At the PET-MAD-S 1.6 (machine-learned potential) level, CaZn5 (P6/mmm) shows a ΔH_f of -0.29 eV per atom. When it is measured, the formation enthalpy is -138.1 kJ/mol (ξ).
At the r2SCAN+D3(BJ) level, hexagonal ordered In0.5Ga0.5Te (P-6m2, hexagonal) shows a ΔH_f of -0.42 eV per atom.
At the rev-vdW-DF2 level, tetragonal Sn2Pb2Te3Se (I4/mmm, tetragonal) (remark: doubtful: it includes the strain energy of another functional's geometry) shows a ΔH_f of -0.36 eV per atom.
According to PBE, an atomically thin sheet of InSbSe3 has a ΔH_f of -0.38 eV per atom.